Computed values

compound	symmetry	case	functional	remark	formation energy E_f [eV]
In4GaP5	I-4	neutral P-on-In antisite, 30-atom cell, from the pure elements	HSE06 hybrid DFT	doubtful: it includes the strain energy of another functional's geometry	2.95
Y5Sc3As8	No. 166	neutral vacancy on the Y sublattice (VY) (site 2 of 3), 32-site supercell, all Δμ = 0 relative to the elemental phases	MACE-MPA-0 (machine-learned potential)	-	5.53
In3Ga2Al3As8	No. 8	neutral vacancy on the In sublattice (VIn) (site 2 of 3), 48-site supercell, all Δμ = 0 relative to the elemental phases	MACE-MPA-0 (machine-learned potential)	-	1.91
MgZnSiO4	C2/m	neutral Si vacancy, 28-atom cell, from the pure elements	r²SCAN+D3(BJ)	-	13.72
CoAl6Ge2	No. 157	neutral vacancy on the Al sublattice (VAl) (10-fold site), 27-site supercell, all Δμ = 0 relative to the elemental phases	vdW-DF2	doubtful: it includes the strain energy of another functional's geometry	0.20
Ti2Nb8Ge3Si3	No. 1	neutral Ti on the Si site (TiSi) (site 1 of 2), 32-site supercell, all Δμ = 0 relative to the elemental phases	HSE06 hybrid DFT	doubtful: it includes the strain energy of another functional's geometry	2.57
WPt6In	P4/mmm	neutral In-on-Pt antisite (next to 4 In and 8 Pt), 32-atom cell, from the pure elements	SevenNet-l3i5 (machine-learned potential)	-	0.47
In2GaPAs2	No. 6	neutral In on the Ga site (InGa) (next to 3 As and 1 P), 24-site supercell, all Δμ = 0 relative to the elemental phases	PET-OMAD-S (machine-learned potential)	-	0.15